Simulation summary

| Compound | System | Functional | Remark | Minimum Si–N bond length [Å] | Si-N bond length (max) [Å] | Substrate–adsorbate bond distance d(Si–N) [Å] |
|---|---|---|---|---|---|---|
| bare β-Si3N4(0001) | surface Si atom (bonded to 3 N, and to N of the adsorbate; 0.3 Å below the adsorbate-free surface's top heavy atom; one of 3 alike) beside intact adsorbed Ti(NMe2)4, coverage 0.67 per nm² | r²SCAN+rVV10 | the surface is metastable, as it has a lower form; at best metastable, as a reacted form is lower | 1.63 | 1.82 | 1.86 |